We ran r²SCAN+rVV10 on C12H8MnN2O4 in C2/c and found that its occupation n_2p per N atom is 3.2, its centre of gravity of the occupied N 2p states with respect to the top of the valence band is -5.01 eV, its occupation n_1s per H atom is 0.6, its centre of gravity of the occupied H 1s states with respect to the top of the valence band is -6.84 eV, its occupation n_3d per Mn atom is 5.2 and its centre of gravity of the occupied Mn 3d states with respect to the top of the valence band is -1.55 eV.
When CuZnGa3 in C2/m is calculated with r2SCAN meta-GGA, the occupation n_3d per Cu atom is 9.7, the Cu 3d-band center vs. EF (occupied states) is -3.90 eV, the occupation n_3d per Zn atom is 10, the Zn 3d-band center vs. EF (occupied states) is -7.66 eV, the occupation n_4s per Ga atom is 1.2 and the Ga 4s-band center vs. EF (occupied states) is -6.11 eV.
We ran r2SCAN meta-GGA on PaRuP in P-6m2 and found that its occupation n_6d per Pa atom is 3.0, its Pa 6d-band center vs. EF (occupied states) is -3.09 eV, its occupation n_5f per Pa atom is 1.7, its Pa 5f-band center vs. EF (occupied states) is -1.30 eV, its occupation n_4d per Ru atom is 7.3 and its Ru 4d-band center vs. EF (occupied states) is -2.41 eV.
When CrPaCl6 in C2/m is calculated with r²SCAN+U+rVV10, the occupation n_3d per Cr atom is 4.6, the centre of gravity of the occupied Cr 3d states with respect to the top of the valence band is -2.75 eV, the occupation n_6d per Pa atom is 2.1, the occupation n_5f per Pa atom is 1.8, the centre of gravity of the occupied Pa 5f states with respect to the top of the valence band is -1.51 eV and the occupation n_3p per Cl atom is 5.3.
We ran r2SCAN meta-GGA on Sc9In3O2 in P-3m1 and found that its occupation n_3d per Sc atom is 1.8, its Sc 3d-band center vs. EF (occupied states) is -1.67 eV, its occupation n_5s per In atom is 1.2, its In 5s-band center vs. EF (occupied states) is -6.29 eV, its occupation n_5p per In atom is 2.9 and its In 5p-band center vs. EF (occupied states) is -2.21 eV.
We ran r2SCAN meta-GGA on RbLaPdO3 in C2/m and found that its occupation n_4d per Pd atom is 8.5, its centre of gravity of the occupied Pd 4d states with respect to the top of the valence band is -2.54 eV, its occupation n_2p per O atom is 4.9 and its centre of gravity of the occupied O 2p states with respect to the top of the valence band is -2.77 eV.
We ran r2SCAN meta-GGA on Na3NpO4(O2) in P21/c and found that its occupation n_6d per Np atom is 1.8, its centre of gravity of the occupied Np 6d states with respect to the top of the valence band is -4.03 eV, its occupation n_5f per Np atom is 3.6, its centre of gravity of the occupied Np 5f states with respect to the top of the valence band is -2.51 eV, its occupation n_2p per O atom is 4.5 and its centre of gravity of the occupied O 2p states with respect to the top of the valence band is -2.99 eV.
When Ir4PtGa5 in P4/mmm is calculated with r2SCAN meta-GGA, the occupation n_5d per Ir atom is 8.1, the Ir 5d-band center vs. EF (occupied states) is -3.30 eV, the occupation n_5d per Pt atom is 9.0, the Pt 5d-band center vs. EF (occupied states) is -4.04 eV, the occupation n_4s per Ga atom is 1.0 and the Ga 4s-band center vs. EF (occupied states) is -8.42 eV.
When Ce9Ni26P12 in P-6m2 is calculated with r2SCAN meta-GGA, the occupation n_5d per Ce atom is 2.6, the Ce 5d-band center vs. EF (occupied states) is -2.97 eV, the occupation n_4f per Ce atom is 1.1, the Ce 4f-band center vs. EF (occupied states) is -0.85 eV, the occupation n_3d per Ni atom is 8.8 and the Ni 3d-band center vs. EF (occupied states) is -2.17 eV.
When Mn2CoSi in I4/mmm is calculated with r2SCAN meta-GGA, the occupation n_3d per Mn atom is 5.8, the Mn 3d-band center vs. EF (occupied states) is -2.79 eV, the occupation n_3d per Co atom is 7.9, the Co 3d-band center vs. EF (occupied states) is -2.73 eV, the occupation n_3p per Si atom is 3.2 and the Si 3p-band center vs. EF (occupied states) is -4.85 eV.
When Sc2FeZn in P4/mmm is calculated with r2SCAN meta-GGA, the occupation n_3d per Sc atom is 2.1, the Sc 3d-band center vs. EF (occupied states) is -1.47 eV, the occupation n_3d per Fe atom is 6.8, the Fe 3d-band center vs. EF (occupied states) is -2.10 eV, the occupation n_3d per Zn atom is 9.9 and the Zn 3d-band center vs. EF (occupied states) is -7.22 eV.
When CsRb2Ge2Br7 in C2/m is calculated with r²SCAN+rVV10, the occupation n_5p per Cs atom is 6.0, the centre of gravity of the occupied Cs 5p states with respect to the top of the valence band is -8.46 eV, the occupation n_4p per Rb atom is 6.0, the centre of gravity of the occupied Rb 4p states with respect to the top of the valence band is -11.25 eV, the occupation n_4s per Ge atom is 1.9 and the centre of gravity of the occupied Ge 4s states with respect to the top of the valence band is -7.10 eV.
When Ag3In2GaSe6 in C2 is calculated with r²SCAN+rVV10, the occupation n_4d per Ag atom is 9.8, the centre of gravity of the occupied Ag 4d states with respect to the top of the valence band is -3.26 eV, the occupation n_5s per In atom is 1.0, the centre of gravity of the occupied In 5s states with respect to the top of the valence band is -6.36 eV, the occupation n_5p per In atom is 1.6 and the occupation n_4s per Ga atom is 1.0.
We ran r2SCAN meta-GGA on FrRbAt2O6 in Pm and found that its occupation n_4p per Rb atom is 6.0, its centre of gravity of the occupied Rb 4p states with respect to the top of the valence band is -9.06 eV, its occupation n_6p per At atom is 2.0, its centre of gravity of the occupied At 6p states with respect to the top of the valence band is -4.79 eV, its occupation n_2p per O atom is 5.0 and its centre of gravity of the occupied O 2p states with respect to the top of the valence band is -1.96 eV.
When Zr4In2CP in P-3m1 is calculated with r2SCAN meta-GGA, the occupation n_4d per Zr atom is 3.0, the Zr 4d-band center vs. EF (occupied states) is -2.35 eV, the occupation n_5s per In atom is 1.2, the In 5s-band center vs. EF (occupied states) is -5.15 eV, the occupation n_5p per In atom is 2.2 and the In 5p-band center vs. EF (occupied states) is -2.06 eV.
We ran r2SCAN meta-GGA on ScZr2Zn2 in Cmcm and found that its occupation n_3d per Sc atom is 2.0, its Sc 3d-band center vs. EF (occupied states) is -1.55 eV, its occupation n_4d per Zr atom is 3.4, its Zr 4d-band center vs. EF (occupied states) is -1.56 eV, its occupation n_3d per Zn atom is 9.9 and its Zn 3d-band center vs. EF (occupied states) is -7.29 eV.
When Y2Ni3AuGe4 in P-4m2 is calculated with r2SCAN meta-GGA, the occupation n_4d per Y atom is 2.2, the Y 4d-band center vs. EF (occupied states) is -2.82 eV, the occupation n_3d per Ni atom is 8.9, the Ni 3d-band center vs. EF (occupied states) is -2.17 eV, the occupation n_5d per Au atom is 9.5 and the Au 5d-band center vs. EF (occupied states) is -5.64 eV.
We ran r2SCAN meta-GGA on Sn6TaOF15 in Cc and found that its occupation n_2p per O atom is 4.8, its centre of gravity of the occupied O 2p states with respect to the top of the valence band is -2.97 eV, its occupation n_2p per F atom is 5.6 and its centre of gravity of the occupied F 2p states with respect to the top of the valence band is -4.18 eV.
We ran r2SCAN meta-GGA on Pd9CuSn2 in P4/mmm and found that its occupation n_4d per Pd atom is 9.4, its Pd 4d-band center vs. EF (occupied states) is -2.66 eV, its occupation n_3d per Cu atom is 9.8, its Cu 3d-band center vs. EF (occupied states) is -2.04 eV, its occupation n_5s per Sn atom is 1.4 and its Sn 5s-band center vs. EF (occupied states) is -7.79 eV.
When lead bromocarbonate in P4/mbm is calculated with r2SCAN meta-GGA, the occupation n_2p per O atom is 4.7, the centre of gravity of the occupied O 2p states with respect to the top of the valence band is -3.60 eV, the occupation n_4p per Br atom is 5.4 and the centre of gravity of the occupied Br 4p states with respect to the top of the valence band is -1.25 eV.
When K2AgRhF6 in Fm-3m is calculated with r2SCAN meta-GGA, the occupation n_3p per K atom is 6.0, the centre of gravity of the occupied K 3p states with respect to the top of the valence band is -12.74 eV, the occupation n_4d per Ag atom is 9.9, the centre of gravity of the occupied Ag 4d states with respect to the top of the valence band is -1.30 eV, the occupation n_4d per Rh atom is 7.1 and the centre of gravity of the occupied Rh 4d states with respect to the top of the valence band is -1.66 eV.
We ran r2SCAN meta-GGA on ScPdAgZn in F-43m and found that its occupation n_3d per Sc atom is 1.9, its Sc 3d-band center vs. EF (occupied states) is -2.36 eV, its occupation n_4d per Pd atom is 9.4, its Pd 4d-band center vs. EF (occupied states) is -3.27 eV, its occupation n_4d per Ag atom is 9.8 and its Ag 4d-band center vs. EF (occupied states) is -5.53 eV.
We ran r2SCAN meta-GGA on cesium hexafluoroantimonate in R-3m and found that its occupation n_2p per F atom is 5.6 and its centre of gravity of the occupied F 2p states with respect to the top of the valence band is -1.26 eV.
We ran r2SCAN meta-GGA on KSrAsO4·8H2O in I41md and found that its occupation n_4p per As atom is 1.2, its centre of gravity of the occupied As 4p states with respect to the top of the valence band is -3.54 eV, its occupation n_2p per O atom is 5.0 and its centre of gravity of the occupied O 2p states with respect to the top of the valence band is -2.52 eV.
We ran r2SCAN meta-GGA on Sr2MgAu2 in P4/mbm and found that its occupation n_5d per Au atom is 9.9 and its Au 5d-band center vs. EF (occupied states) is -4.82 eV.
We ran r2SCAN meta-GGA on RbSnF3 in P21/c and found that its occupation n_2p per F atom is 5.7 and its centre of gravity of the occupied F 2p states with respect to the top of the valence band is -3.65 eV.
When La2YBi3 in I4/mmm is calculated with r²SCAN+rVV10, the occupation n_6p per Bi atom is 3.8 and the Bi 6p-band center vs. EF (occupied states) is -1.88 eV.
We ran r2SCAN meta-GGA on LaCu4AsP2 in P4/nmm and found that its occupation n_5d per La atom is 2.4, its La 5d-band center vs. EF (occupied states) is -3.82 eV, its occupation n_4f per La atom is 0.3, its La 4f-band center vs. EF (occupied states) is -2.17 eV, its occupation n_3d per Cu atom is 9.7 and its Cu 3d-band center vs. EF (occupied states) is -3.41 eV.
When CaFe5O7 in Cmcm is calculated with r²SCAN+U, the occupation n_3d per Fe atom is 6.0, the centre of gravity of the occupied Fe 3d states with respect to the top of the valence band is -4.81 eV, the occupation n_2p per O atom is 5.2 and the centre of gravity of the occupied O 2p states with respect to the top of the valence band is -4.05 eV.
We ran r2SCAN meta-GGA on Mg3MnTa3N8 in R-3m and found that its occupation n_3d per Mn atom is 5.1, its Mn 3d-band center vs. EF (occupied states) is -4.41 eV, its occupation n_5d per Ta atom is 2.8, its Ta 5d-band center vs. EF (occupied states) is -5.43 eV, its occupation n_2p per N atom is 4.4 and its N 2p-band center vs. EF (occupied states) is -4.59 eV.
When C11H16N2O2S in P-1 is calculated with r²SCAN+rVV10, the occupation n_2p per C atom is 2.9, the centre of gravity of the occupied C 2p states with respect to the top of the valence band is -5.41 eV, the occupation n_1s per H atom is 0.7, the centre of gravity of the occupied H 1s states with respect to the top of the valence band is -5.76 eV, the occupation n_2p per O atom is 4.8 and the centre of gravity of the occupied O 2p states with respect to the top of the valence band is -4.07 eV.
We ran r²SCAN+rVV10 on RbTiSeS2 in P-1 and found that its occupation n_4p per Rb atom is 6.0, its centre of gravity of the occupied Rb 4p states with respect to the top of the valence band is -10.53 eV, its occupation n_3d per Ti atom is 2.6, its occupation n_4p per Se atom is 4.5, its centre of gravity of the occupied Se 4p states with respect to the top of the valence band is -2.21 eV and its occupation n_3p per S atom is 4.7.